Calculated properties

We ran DFT-r2SCAN on As-site O in the core of the 90° As-core Shockley partial in BAs [F-43m] (Burgers vector 1/6⟨112⟩, line along ⟨110⟩, glide plane (111), core structure: glide set, with the double-period reconstruction, one defect per 13.5 Å of line) and found that its nearest-neighbor distance of O at the dislocation core, charge state -1 is 1.42 Å, its q_Löwdin(O) at the dislocation core, defect charge q = -1 is -0.43 e, its lowest-energy site to core center distance (q = -1) is 1.2 Å and its excess Voronoi volume, in the undecorated dislocation core, of the lowest-energy site for defect charge -1 is 10.3 %. When interstitial O at the perfect screw dislocation in gallium arsenide (GaAs) [F-43m] (Burgers vector 1/2⟨110⟩, line along ⟨110⟩, core structure: glide set, reconstructed with a double period, one defect per 16.0 Å of line) is calculated with DFT-r2SCAN, the distance between oxygen and its closest atom in the bulk, charge 0 is 1.75 Å, the Löwdin atomic charge on O in the bulk (q = 0) is -0.73 e and the ΔV_rel (bulk, q = 0) is 13.2 Å3. When O on P's site at the In core of the Lomer edge dislocation in InP [F-43m] (Burgers vector 1/2⟨110⟩, line along ⟨110⟩, glide plane (001), core structure: 5/7 ring, one defect per 16.7 Å of line) is calculated with DFT-r2SCAN (remark: the crystal between the cell's cores is strongly sheared), the distance between oxygen and its closest atom in the bulk, charge +1 is 2.35 Å and the Löwdin atomic charge on O in the bulk (q = +1) is -0.72 e.